DFT results

When the reaction Pt(MeCp)Me3 → Pt(MeCp)Me2* + Me* (dissociative adsorption) on pristine W(110) surface (1.13 nm² surface cell) is calculated with r2SCAN+rVV10 (remark: this method missed its lab check on barriers; a barrierless path may exist; a higher saddle may lie on the way; crowded by its periodic images), the transition-state energy relative to the separated reactants is -4.32 eV and the barrier for the reverse reaction is 1.56 eV.
We ran r2SCAN on r2SCAN+rVV10 geometries on the reaction Si-N + HCl → Si-Cl + H-N of one molecule with one Si-N bond in a-Si₄O₅N₂ (for one 1.84 Å bond chosen to give a low-energy product, with 3 O plus 1 N around the Si under attack and 3 Si around the leaving N, at 110° and 142° to the bond) (remark: barely checked against measurements; a learned potential made the glass; probably about 0.2 eV too low, to judge by coupled cluster on molecules) and found that its E_TS (vs. free gas + empty glass) is 2.01 eV and its E_a (from the molecule's lowest state next to the bond) is 0.08 eV.
We ran PBE0-D3(BJ) on r2SCAN+rVV10 geometries on the reaction Zn-O + NH3 → Zn-NH2 + H-O of one molecule with one Zn-O bond in amorphous InGaZnO4 (lowest found in a search over such bonds) (remark: barely checked against measurements; a learned potential made the glass; probably about 0.2 eV too low, to judge by coupled cluster on molecules; the search is unsure in glasses with a metal; the molecule may have easier ways to react; the attacked bond doesn't fully break; includes a lasting rearrangement of the glass; a higher saddle may lie on the way) and found that its E_TS (vs. free gas + empty glass) is -0.02 eV.
We ran HSE06-D3(BJ)//r2SCAN+rVV10 with a ωB97M-V cluster correction on the etch step (*O)2(*S)SiF + HF(g) + NH3(g) → (*O)2SiF2 + *SH + NH3(g) (HF breaking the Si-S back bond, with NH3 as the proton's relay; S in place of one of the site's O neighbours) on α-cristobalite SiO₂(101) surface with 4.9 single silanols/nm² (1.63 nm² surface cell) (remark: r2SCAN+rVV10 missed its lab check on barriers) and found that its transition-state energy relative to the separated reactants is -0.42 eV and its reverse barrier from the adsorbed products is 0.46 eV.
We ran r2SCAN+rVV10 on the reaction Se-Se + H2O → Se-OH + H-Se of one molecule with one Se-Se bond in a-As₂Se₃ (at one typical 2.36 Å bond, attacked Se bonded to 1 Se and 1 As, leaving Se bonded to 1 Se and 1 As at 108° to the bond) (remark: barely checked against measurements; a learned potential made the glass; probably about 0.2 eV too low, to judge by coupled cluster on molecules; the highest of 2 saddles) and found that its E_TS (vs. free gas + empty glass) is 2.18 eV and its E_a (from the molecule's lowest state next to the bond) is 2.58 eV.
When the reaction Si-O + CH3OH → Si-OCH3 + H-O of one molecule with one Si-O bond in BPSG oxide with atomic ratios B/Si = 3/14 and P/Si = 2/14 (simulation cell Si₂₈B₆P₄O₇₅) (at one Si–O–P site with a 137° angle, chosen for a low-energy product, scissile bond 1.64 Å, 4 O on the attacked Si, 1 P and 1 Si on the leaving O) is calculated with rev-vdW-DF2 on r2SCAN+rVV10 geometries (remark: barely checked against measurements; the glass is a bond-switching model; probably about 0.2 eV too low, to judge by coupled cluster on molecules), the E_TS (vs. free gas + empty glass) is 0.76 eV and the E_a (from the molecule's lowest state next to the bond) is 1.30 eV.
When the etch step (*N)2SiF2 + HF(g) + H2O(g) → (*N)SiF3 + *NH + H2O(g) (HF breaking the Si-N back bond, with H2O as the proton's relay; once the site has reacted with 1 HF) on amorphous Si3N4 with 4.3 NH2 and 4.3 NH per nm² (at the Si that starts bonded to F at 1.59, F at 1.60, N at 1.71 and N at 1.73 Å, whose 1.71 Å bond breaks, 1.16 nm² cell) is calculated with HSE06-D3(BJ)//r2SCAN+rVV10 (remark: r2SCAN+rVV10 missed its lab check on barriers; its edge-sharing tetrahedra may be unusually reactive; one patch of a glass that a learned potential made; one site of one small amorphous model; the surface is metastable, as it has a lower form), the transition-state energy relative to the separated reactants is 0.27 eV and the reverse barrier from the adsorbed products is 1.50 eV.
When the etch step Cl(g) → Cl (on the site's own Si), with the surface's Ge-Si parted (the first reaction of Cl• near the Si-Si back bond of (*Ge)(*Si)SiCl2; once the site has reacted with 1 Cl2) on Si₀.₅Ge₀.₅(100)-(2×1), with one Cl on each dimer atom (1.22 nm² surface cell) is calculated with r2SCAN+rVV10 (remark: this method missed its lab check on barriers; another bond may react more easily; includes the strain of a crowded layer; one random arrangement of the alloy; semilocal DFT tends to lower or remove radicals' barriers; the etchant has already bound at the start; the saddle may be that of another motion; without the halogen atom's spin-orbit coupling), the transition-state energy relative to the separated reactants is -1.00 eV.
When the reaction Si-O + H2S → Si-SH + H-O of one molecule with one Si-O bond in OSG (SiCOH) with a Si-CH₂-Si to Si-O-Si ratio of 1:3 (Si₃₂C₁₆O₄₈H₃₂ cell) (scission of one 1.63 Å bond chosen for its low-lying transition state, with 3 O and 1 C around the attacked silicon and 2 Si subtending 138° at the leaving oxygen) is calculated with PBE0-D3(BJ) on r2SCAN+rVV10 geometries (remark: barely checked against measurements; the glass is a bond-switching model; probably about 0.2 eV too low, to judge by coupled cluster on molecules), the E_TS (vs. free gas + empty glass) is 1.38 eV and the E_a (from the molecule's lowest state next to the bond) is 1.89 eV.
When the reaction Zn-O + HF → Zn-F + H-O of one molecule with one Zn-O bond in a-Zn₂SiO₄ (for a single typical 1.95 Å bond, target Zn 4-fold coordinated by O, leaving O attached to 1 Si and 2 Zn at 109° and 135° to the bond) is calculated with r2SCAN on r2SCAN+rVV10 geometries (remark: barely checked against measurements; a learned potential made the glass; other bonds change too; probably about 0.2 eV too low, to judge by coupled cluster on molecules; the search is unsure in glasses with a metal; the attacked bond doesn't fully break; a higher saddle may lie on the way), the E_TS (vs. free gas + empty glass) is 0.78 eV.
When the reaction Si-O + NH3 → Si-NH2 + H-O of one molecule with one Si-O bond in amorphous ZrSiO4 (at one 1.64 Å bond picked as typical, with the attacked Si bonded to 4 O, and the leaving O to 2 Si at an angle of 120° to the bond) is calculated with r2SCAN+rVV10 (remark: barely checked against measurements; a learned potential made the glass; other bonds change too; probably about 0.2 eV too low, to judge by coupled cluster on molecules; the search is unsure in glasses with a metal; the highest of 2 saddles), the E_TS (vs. free gas + empty glass) is 1.97 eV.
We ran rev-vdW-DF2 on r2SCAN+rVV10 geometries on the reaction Si-C + H2S → Si-SH + H-C of one molecule with one Si-C bond in Si₄₂C₁₀O₆₄ model of amorphous silicon oxycarbide containing 9 at.% carbon and no hydrogen (at one 2.05 Å Si–C bond selected for a low transition-state energy, attacked Si coordinated by 2 O and 2 C, leaving C by 4 Si at 100°, 101° and 113° to that bond) (remark: barely checked against measurements; the glass is a bond-switching model; probably about 0.2 eV too low, to judge by coupled cluster on molecules) and found that its E_TS (vs. free gas + empty glass) is 1.46 eV and its E_a (from the molecule's lowest state next to the bond) is 1.91 eV.
We ran rev-vdW-DF2//r2SCAN+rVV10 on the reaction NH3(g) + C2H5* → NH2* + C2H6(g) (exchange with a surface group; the molecule's H atom bonds to the surface group's C atom, and the rest of the molecule stays on the surface) at a surface Ga atom on otherwise bare GaN(112̄0) (H adsorbed on a neighbouring N atom, 1.14 nm² slab cell) (remark: not checked against measurements; the barrier may be largely the molecule's release from another site) and found that its transition-state energy relative to the separated reactants is 0.16 eV and its reverse barrier from the adsorbed products is 0.24 eV.
We ran PBE0-D3(BJ) on r2SCAN+rVV10 geometries on the reaction Ge-S + H2S → Ge-SH + H-S of one molecule with one Ge-S bond in a-GeS₂ (attack on the Ge of an GeS3 unit at one 2.15 Å bond chosen for a low saddle point, leaving S shared by 2 Ge with a bridging angle of 105°) (remark: barely checked against measurements; a learned potential made the glass; probably about 0.2 eV too low, to judge by coupled cluster on molecules; the attacked bond doesn't fully break) and found that its E_TS (vs. free gas + empty glass) is -0.35 eV and its E_a (from the molecule's lowest state next to the bond) is 0.87 eV.
When the reaction Al-O + H2 → Al-H + H-O of one molecule with one Al-O bond in a-Al₃O₃N (one typical site, r(Al–O) = 1.76 Å, CN of attacked Al = 2 O + 2 N, CN of leaving O = 3 Al, θ(Al–O–Al) = 93°, 137° from the reacting bond) is calculated with PBE0-D3(BJ) on r2SCAN+rVV10 geometries (remark: barely checked against measurements; a learned potential made the glass; other bonds change too; probably about 0.2 eV too low, to judge by coupled cluster on molecules; the search is unsure in glasses with a metal; the attacked bond doesn't fully break), the E_TS (vs. free gas + empty glass) is 2.14 eV and the E_a (from the molecule's lowest state next to the bond) is 1.66 eV.
When the reaction Si-O + HBr → Si-Br + H-O of one molecule with one Si-O bond in x = 1.75 composition of a-SiOₓ modeled by Si₄₀O₇₀ (cleavage of one 1.65 Å bond selected for a low-lying TS, attacked Si coordinated to 3 O and 1 Si, departing O to 2 Si, bond angle 135° at that O) is calculated with r2SCAN on r2SCAN+rVV10 geometries (remark: barely checked against measurements; the glass is a bond-switching model; probably about 0.2 eV too low, to judge by coupled cluster on molecules), the E_TS (vs. free gas + empty glass) is 0.63 eV and the E_a (from the molecule's lowest state next to the bond) is 0.47 eV.
We ran r2SCAN on r2SCAN+rVV10 geometries on the reaction Si-H + HCl → Si-Cl + H2 of one molecule with one Si-H bond in a-Si:H supercell of composition H₁₂Si₁₀₈ (hydrogen atomic fraction 10%) (one 1.5 Å bond taken for a low-energy product, attacked Si (1 H and 3 Si neighbours) and leaving H (1 Si neighbours)) (remark: barely checked against measurements; a learned potential made the glass; some cells of the glass have a lower form; probably about 0.2 eV too low, to judge by coupled cluster on molecules) and found that its E_TS (vs. free gas + empty glass) is 1.33 eV.
When the reaction Si-Si + H2 → Si-H + H-Si of one molecule with one Si-Si bond in silicon-rich amorphous SiN:H containing 13 at.% hydrogen (modeled as Si₅₂N₅₆H₁₆) (lowest obtained in a survey of bonds of the same type) is calculated with r2SCAN+rVV10 (remark: barely checked against measurements; the glass is a bond-switching model; probably about 0.2 eV too low, to judge by coupled cluster on molecules), the E_TS (vs. free gas + empty glass) is 1.35 eV.
When the reaction Si-O + HCl → Si-Cl + H-O of one molecule with one Si-O bond in borosilicate glass with an atomic ratio B:Si = 4:15 (modeled as Si₃₀B₈O₇₂) (one bond chosen as representative, 1.61 Å long, coordination 4 O at the attacked Si and 2 Si at the leaving O, angle at that O 144°) is calculated with rev-vdW-DF2 on r2SCAN+rVV10 geometries (remark: barely checked against measurements; the glass is a bond-switching model; probably about 0.2 eV too low, to judge by coupled cluster on molecules), the E_TS (vs. free gas + empty glass) is 1.44 eV and the E_a (from the molecule's lowest state next to the bond) is 1.83 eV.
We ran rev-vdW-DF2 on r2SCAN+rVV10 geometries on the reaction Si-O + NH3 → Si-NH2 + H-O of one molecule with one Si-O bond in amorphous La2Si2O7 (at one 1.71 Å bond picked as typical, with the attacked Si bonded to 4 O, and the leaving O to 2 Si and 1 La at angles of 88° and 127° to the bond) (remark: barely checked against measurements; a learned potential made the glass; other bonds change too; probably about 0.2 eV too low, to judge by coupled cluster on molecules; the search is unsure in glasses with a metal; the highest of 2 saddles; includes a lasting rearrangement of the glass; a higher saddle may lie on the way) and found that its E_TS (vs. free gas + empty glass) is 2.04 eV.
We ran r2SCAN+rVV10 on the reaction Si-O + NH3 → Si-NH2 + H-O of one molecule with one Si-O bond in a-Hf₂Si₂O₅N₂ (at one 1.61 Å bond picked for a low product, with the attacked Si bonded to 3 O and 1 N, and the leaving O to 1 Si and 1 Hf at an angle of 97° to the bond) (remark: barely checked against measurements; a learned potential made the glass; probably about 0.2 eV too low, to judge by coupled cluster on molecules; the search is unsure in glasses with a metal; the highest of 2 saddles) and found that its E_TS (vs. free gas + empty glass) is 1.11 eV.
When the reaction Si-Si + H2 → Si-H + H-Si of one molecule with one Si-Si bond in x = 1.5 composition of a-SiOₓ modeled by Si₄₄O₆₆ (typical homopolar bond of 2.34 Å, target Si with 2 O and 2 Si neighbours, departing Si with 4 Si neighbours making 96°, 97°, 104° with the bond) is calculated with PBE0-D3(BJ) on r2SCAN+rVV10 geometries (remark: barely checked against measurements; the glass is a bond-switching model; other bonds change too; probably about 0.2 eV too low, to judge by coupled cluster on molecules), the E_TS (vs. free gas + empty glass) is 2.32 eV and the E_a (from the molecule's lowest state next to the bond) is 2.05 eV.
When the reaction Si-CH3 + HBr → Si-Br + CH4 of one molecule with one Si-CH3 bond in Si₂₇C₁₈O₄₅H₅₄ model of porous organosilicate glass (SiCOH) with two methyls for every three silicon atoms (scissile bond of 1.84 Å chosen to give a low-energy product, attacked Si center bearing 3 O and 1 C, departing C bearing 3 H and 1 Si, angled 110°, 111° and 111° from that bond) is calculated with r2SCAN+rVV10 (remark: barely checked against measurements; the glass is a bond-switching model; probably about 0.2 eV too low, to judge by coupled cluster on molecules), the E_TS (vs. free gas + empty glass) is 1.46 eV and the E_a (from the molecule's lowest state next to the bond) is 1.70 eV.
We ran r2SCAN on r2SCAN+rVV10 geometries on the reaction W-O + HF → W-F + H-O of one molecule with one W-O bond in a-WO₃ (representative 1.69 Å W–O bond, attacked W with 6 O neighbours, leaving O with 1 W neighbours) (remark: barely checked against measurements; a learned potential made the glass; its cells are open ones, with large voids; probably about 0.2 eV too low, to judge by coupled cluster on molecules; the search is unsure in glasses with a metal; the attacked bond doesn't fully break) and found that its E_TS (vs. free gas + empty glass) is 0.70 eV and its E_a (from the molecule's lowest state next to the bond) is 1.05 eV.